First-principles data

Compound & Symmetry & Method & Atomic volume [Å^3/atom] \\
\hline
Hf(BO$_3$)F & No. 51 & HSE & 13.4 \\
K2Ge2O3 & R-3m & HSE & 18.8 \\